First-principles data

With r2SCAN on r2SCAN+rVV10 geometries, we obtain for a surface C atom (bonded to 3 H, and to C of the adsorbate; 1.1 Å below the adsorbate-free surface's top heavy atom) beside reacted EtCOOH (turned into C4H9O2 (with CH3 from the slab, on Si)) on (101) face of alpha-cristobalite SiO₂ with 2.4 O-bound trimethylsilyl groups and 2.4 OH groups per square nanometre (coverage 0.61 per nm²) (remark: one of several forms of this termination; other products may be lower) a ground-state Bader charge of C of -0.05 e and a Q_Bader of C (final state, incl. core-hole charge) of -1.11 e.